DFT results

r2SCAN gives V_Te^0 in a sheet of Cr2PdTe6 (36-atom supercell) a thickness t measured between outermost atomic centres of 3.389 Å, an avg. 1NN radial relaxation around the defect (+ outward, − inward) of 0.167 Å and a largest displacement magnitude among host-lattice atoms of 0.192 Å. r²SCAN+D3(BJ) gives monoclinic Ti2NbTe6 [No. 12] a volume per atom of 28 Å3/atom.